Calculated properties

At the RPBE//r2SCAN+rVV10 level, the reaction Ti* + 2 BF3(g) → [2 B in Ti's place, with 2 F adsorbed]* + TiF4(g) at a top Ti atom (originally bonded to 5 O) on pristine (101) facet of anatase TiO2 (1.55 nm² cell) (remark: not checked against measurements) shows a reaction energy of the conversion of -0.43 eV.